{"formula": "amorphous InGaZnO4", "case": "O atom (bonded to 1 In, 1 Ga and 2 Zn; 3.98 Å from the defect) at an O vacancy holding one H (charge +1; as H on metal; the missing O was bonded to 2 Ga and 1 Zn; nearest metals Ga at 1.8 Å, Zn at 2.0 Å, Ga at 2.8 Å, Zn at 3.2 Å and In at 3.3 Å)", "xc": "DFT (r2SCAN)", "remark": "such values missed their lab check; a learned potential made the glass", "¹⁷O NMR quadrupolar coupling parameter C_Q [MHz]": 2.60, "quadrupolar asymmetry parameter η_Q": 0.58}